Computed values

| compound | symmetry | functional | electrical resistivity at 300 K [μΩ·cm] |
|---|---|---|---|
| CNZr2 | I4_1/amd, #141 | r2SCAN | 13.8 |
| AgAl6Cu | Cmmm, #65 | PBEsol | 5.0 |